Calculated properties

r2SCAN with half a core hole predicts that an O atom (neighbours Zn at 1.91 Å (which has 4 O), In at 2.06 Å (5 O), In at 2.14 Å (4 O); 3.15 Å from the defect) at an O vacancy (charge 0; the missing O was bonded to 1 In and 3 Zn; nearest metals In at 1.4 Å, Zn at 1.9 Å, Zn at 2.0 Å, Zn at 2.2 Å and Zn at 3.2 Å) in amorphous indium gallium zinc oxide with an atomic ratio of In:Ga:Zn = 2:1:3 (broadened by 1 eV, energy scale aligned to the experimental peak of ZnO) (remark: such values missed their lab check; a learned potential made the glass) has a 5th peak energy in O K-XANES (of 5 peaks) of 544.1 eV.

r2SCAN with half a core hole predicts that an O atom (neighbours Zn at 1.96 Å (which has 4 O), Zn at 1.98 Å (4 O), Zn at 2.13 Å (4 O), In at 2.17 Å (5 O); 2.84 Å from the defect) at an O vacancy (charge 0; the missing O was bonded to 4 Zn; nearest metals Zn at 1.7 Å, Zn at 1.9 Å, Zn at 2.1 Å, Zn at 2.8 Å and Zn at 2.9 Å) in non-crystalline In-Zn oxide of metal composition In:Zn = 1:5 (broadened by 1 eV, energy scale aligned to the experimental peak of ZnO) (remark: such values missed their lab check; a learned potential made the glass; it may ionize in a larger cell) has a 5th peak energy in O K-XANES (of 5 peaks) of 546.8 eV.